Simulation summary

## Ca2Ni3CuSi2 (P3m1), (11-20) surface, 4.0 Å film
PET-OMat-S (machine-learned potential) results
surface energy: 1.25 J/m^2

## VWAsP (010) surface (Pmn21, no. 31), 17.1 Å film
rMS-RPBEl results
remark: doubtful: it includes the strain energy of another functional's geometry
surface energy: 2.02 J/m^2